Computed values

| formula | space group | case | theory | remark | energy of H2's fragments side by side in r2SCAN [eV] |
|---|---|---|---|---|---|
| Fe₂AlSi₃ | P4/nmm | (001) face | r²SCAN | on (001), nearest to Al and Si | -1.39 |